Lu₂VMnC₃ (0 0 1) in Cm; GGA-PBEsol; surface energy σ: 2.05 J/m²